Crystal; System; Theory; Remark; Result
elementary step CH3CH2CH2CH3* → CH3CH2CH2CH2* + H* at the Al/Ni-terminated (110) surface of NiAl; -; optB88-vdW//rev-vdW-DF2; the same calculation in rev-vdW-DF2 missed its lab check; "activation barrier from the adsorbed reactant 1.46 eV; energy of the transition state relative to the gas-phase reactant 1.02 eV"
the reaction CH2CHCCH* → CHCHCCH* + H* on Rh(211); -; rev-vdW-DF2; this method missed its lab check; "activation barrier from the adsorbed reactant 0.56 eV; energy of the transition state relative to the gas-phase reactant -3.36 eV"
the reaction SiHBr3* → SiHBr2* + Br* on Si-terminated C49-TiSi2(021) (axes a < c < b); -; RPBE//rev-vdW-DF2; "the saddle is mainly another motion than the bond's breaking; further bonds break past the saddle; the reactant is unbound in this method, so this means little"; activation barrier from the adsorbed reactant 0.49 eV
CH3CH2CH2* dissociation to CH3CH2CH* + H* at the (321) surface of molybdenum; -; optB88-vdW//rev-vdW-DF2; the same calculation in rev-vdW-DF2 missed its lab check; activation barrier from the adsorbed reactant 0.79 eV
elementary step CH3OH* → CH2OH* + H* at the Co/Si-terminated (110) surface of CoSi2; -; RPBE//rev-vdW-DF2; -; "activation barrier from the adsorbed reactant 1.39 eV; energy of the transition state relative to the gas-phase reactant 1.21 eV"
CH3CHCH2_ads → CH3CHCH_ads + H_ads step on the Ru/Si-terminated surface of CsCl-type RuSi(110); -; RPBE//rev-vdW-DF2; -; "activation barrier from the adsorbed reactant 0.92 eV; energy of the transition state relative to the gas-phase reactant 0.87 eV"
the reaction AlH* → Al* + H* on Ru(0001); -; RPBE//rev-vdW-DF2; -; activation barrier from the adsorbed reactant 0.04 eV
the reaction AlH2(N(CH3)3)* → AlH(N(CH3)3)* + H* on Al/Ir-terminated IrAl(110); -; optB88-vdW//rev-vdW-DF2; "the same calculation in rev-vdW-DF2 missed its lab check; a bond is so stretched that an adsorbate may be little more than its pieces"; activation barrier from the adsorbed reactant 0.23 eV
the reaction acac* → CH3C(O)CHC(CH2)O* + H* on Si-terminated PtSi(011) (axes b < a < c); acac: acetylacetonate; rev-vdW-DF2; this method missed its lab check; activation barrier from the adsorbed reactant 0.39 eV
the reaction CH3CHCHCH2* → CH2CHCHCH2* + H* on Ir(111); -; rev-vdW-DF2; this method missed its lab check; activation barrier from the adsorbed reactant 0.55 eV
the reaction CH3C(O)CHC(CH2)O* → CH3CCHC(CH2)O* + O* on Al-terminated θ-CuAl2(001); -; RPBE//rev-vdW-DF2; -; activation barrier from the adsorbed reactant 0.22 eV
cyclo[CH(SiCl2)CHCHCHCH]* ⟶ (Cp)* + SiCl2* on Mo3Si(110) with Si termination; -; rev-vdW-DF2; "this method missed its lab check; the barrier may be far too high, as the path may not begin at the reactant's lowest pose"; activation barrier from the adsorbed reactant 1.00 eV
reaction Zn(iPr-amd)(C2H5)* → Zn(C2H5)* + iPr-amd* on Co(0001); iPr-amd: N,N'-diisopropylacetamidinate; RPBE//rev-vdW-DF2; the reactant is unbound in this method, so this means little; activation barrier from the adsorbed reactant 0.43 eV
the reaction SiH2Cl2* → SiH2Cl* + Cl* on Si-terminated ZrSi2(021) (axes c < a < b); -; rev-vdW-DF2; "this method missed its lab check; DFT didn't follow the whole path"; "activation barrier from the adsorbed reactant 0.20 eV; energy of the transition state relative to the gas-phase reactant -0.26 eV"
the reaction SiHF2* → SiHF* + F* on Ni/Si-terminated NiSi(010) (axes b < a < c); -; rev-vdW-DF2; this method missed its lab check; activation barrier from the adsorbed reactant 0.17 eV
surface reaction AlI2* → AlI* + I* on the Al-terminated γ-TiAl(110) surface; -; rev-vdW-DF2; this method missed its lab check; activation barrier from the adsorbed reactant 0.22 eV
SiH2I* → SiH2* + I* on the Si-terminated NbSi2(10-12) surface; -; optB88-vdW//rev-vdW-DF2; "the same calculation in rev-vdW-DF2 missed its lab check; a bond is so stretched that an adsorbate may be little more than its pieces; the saddle has no imaginary mode on a rigid slab"; activation barrier from the adsorbed reactant 0.00 eV
elementary step Ti(NH)Br2* → TiNBr2* + H* at the N/Ti-terminated (100) surface of TiN; -; rev-vdW-DF2; this method missed its lab check; activation barrier from the adsorbed reactant 1.22 eV
the reaction C2H2* → CHC* + H* on Si-terminated hexagonal MoSi2(10-11); -; RPBE//rev-vdW-DF2; -; "activation barrier from the adsorbed reactant 1.62 eV; energy of the transition state relative to the gas-phase reactant -0.45 eV"
the reaction SiHCl3* → SiCl3* + H* on Si-terminated TiSi(210) (axes b < c < a); -; r2SCAN+rVV10//rev-vdW-DF2; the same calculation in rev-vdW-DF2 missed its lab check; "activation barrier from the adsorbed reactant 0.03 eV; energy of the transition state relative to the gas-phase reactant -1.36 eV"
surface reaction CH3NH* → CH2NH* + H* on the Ni-terminated δ-Ni2Si(100) surface (axes b < a < c); -; r2SCAN+rVV10//rev-vdW-DF2; the same calculation in rev-vdW-DF2 missed its lab check; activation barrier from the adsorbed reactant 0.89 eV
CH2NH* → CHNH* + H* on the Al-terminated Al3Ti(110) surface; -; r2SCAN+rVV10//rev-vdW-DF2; the same calculation in rev-vdW-DF2 missed its lab check; "activation barrier from the adsorbed reactant 0.64 eV; energy of the transition state relative to the gas-phase reactant -1.03 eV"
the reaction CH3CH(CH3)O* → CH3C(CH3)O* + H* on Ni(111); -; rev-vdW-DF2; this method missed its lab check; activation barrier from the adsorbed reactant 0.86 eV
dissociation of Al(N(CH3)2)2(acac)* into Al(N(CH3)2)(acac)* and N(CH3)2* on Al/Sc-terminated Al3Sc(111); acac: acetylacetonate; RPBE//rev-vdW-DF2; the reactant is unbound in this method, so this means little; activation barrier from the adsorbed reactant 0.35 eV
detachment of one carbon atom from a C4* star to form CCC* and C* on RuAl(100) with Al termination; star-C4: three bare carbon atoms around a fourth; r2SCAN+rVV10//rev-vdW-DF2; the same calculation in rev-vdW-DF2 missed its lab check; activation barrier from the adsorbed reactant 0.37 eV
reaction Mo((CH3)3CN)2(N(CH3)2)(NH)* → Mo((CH3)3CN)2(N(CH3)2)* + NH* on Mo/N-terminated β-Mo2N(001); -; RPBE//rev-vdW-DF2; the program warned about an electronic state; activation barrier from the adsorbed reactant 1.01 eV